DFT results

Formula	Space group	System	Method	Remark	Result	measured
Cu10Zn8InSn	I4/mmm	-	r²SCAN+D3(BJ)	-	D(E) averaged from about 0.4 eV below to about 0.4 eV above EF 0.208 states/eV per atom	-
MgLa2Pt3Zn4	P-4m2, No. 115	neutral Zn self-interstitial (Zn_{i}), 30-atom cell	GGA-PBEsol	-	D(E) averaged from about 0.4 eV below to about 0.4 eV above EF 0.502 states/eV per atom	-
MnTe2	Cmcm, No. 63	-	rVV10	-	D(E) averaged from about 0.4 eV below to about 0.4 eV above EF 0.326 states/eV per atom; largest local spin magnetic moment μ_spin 3.136 Bohr magnetons	MnTe2 (cubic, Pa-3): ordered moment 5 μB (for Mn, 4.2 K)
La2Au7Al3	P2/m, No. 10	-	mBEEF	-	D(E) averaged from about 0.4 eV below to about 0.4 eV above EF 0.442 states/eV per atom	-
BaPd5Ga2	Immm, No. 71	Pt substituting for Pd (Pt_{Pd}) (9-fold site), 1 in 20	r²SCAN	-	D(E) averaged from about 0.4 eV below to about 0.4 eV above EF 0.299 states/eV per atom	-
MoCo4Pt	F-43m, No. 216	neutral Mo antisite on the Pt site (Mo_{Pt}), 24-atom cell	r²SCAN	-	D(E) averaged from about 0.4 eV below to about 0.4 eV above EF 0.926 states/eV per atom; spin polarization ratio near the Fermi energy -44.17 %; net μ_spin per cell 27.7 Bohr magnetons; largest local spin magnetic moment μ_spin 1.863 Bohr magnetons	-
Sc3ZrCo8	R3m, No. 160	Cd substituting for Sc (Cd_{Sc}) (next to 12 Co, 1 Sc and 3 Zr), 1 in 9	r²SCAN+rVV10	-	D(E) averaged from about 0.4 eV below to about 0.4 eV above EF 0.861 states/eV per atom; spin polarization ratio near the Fermi energy -44.12 %; net μ_spin per cell 27.18 Bohr magnetons; largest local spin magnetic moment μ_spin 1.609 Bohr magnetons	-
Y5Si3	I4/mcm, No. 140	neutral Si-site vacancy (V_{Si}) (10-fold site), 32-atom cell	r²SCAN	-	D(E) averaged from about 0.4 eV below to about 0.4 eV above EF 1.016 states/eV per atom	-
CaMgNi2In4	Amm2, No. 38	Ba substituting for Ca (Ba_{Ca}), 1 in 4	HISS	-	D(E) averaged from about 0.4 eV below to about 0.4 eV above EF 0.276 states/eV per atom	-
VTaNbC3	P3m1, No. 156	neutral Ta antisite on the Nb site (Ta_{Nb}) (site 2 of 2), 48-atom cell	r²SCAN+rVV10+SOC	doubtful: this method may have relaxed the cell to another structure than the given one	D(E) averaged from about 0.4 eV below to about 0.4 eV above EF 0.385 states/eV per atom	-
La9Co2Sn3	P-3m1, No. 164	neutral Sn-site vacancy (V_{Sn}) (site 1 of 2), 28-atom cell	GGA-PBEsol	-	D(E) averaged from about 0.4 eV below to about 0.4 eV above EF 1.040 states/eV per atom	-
BaSrGa2Al2	P4mm, No. 99	-	rMS-RPBEl	-	D(E) averaged from about 0.4 eV below to about 0.4 eV above EF 0.309 states/eV per atom	-
PtPdSi	Pnma	neutral Pd vacancy, 24-atom cell	rMS-RPBEl	-	D(E) averaged from about 0.4 eV below to about 0.4 eV above EF 0.217 states/eV per atom	-
Hf2As	P31m	-	optB88-vdW	-	D(E) averaged from about 0.4 eV below to about 0.4 eV above EF 0.730 states/eV per atom	-
Nb3S4	P63/m	C substituting for S (4-fold site), 6.25% C	mBEEF	-	D(E) averaged from about 0.4 eV below to about 0.4 eV above EF 0.322 states/eV per atom	-
Nb2MoSiGe	Pmc21, No. 26	-	HSE	-	D(E) averaged from about 0.4 eV below to about 0.4 eV above EF 0.471 states/eV per atom; excess enthalpy over a mechanical mixture of P4/mbm Nb2MoSi2 and P4/mbm Nb2MoGe2 0.932 meV/atom	-